First-principles data

Formula	System	Functional	Directionally averaged hole effective mass (harmonic mean) [m₀]
wurtzite AlN	+1% biaxial strain in the (0001) plane	PBEsol+D3	0.633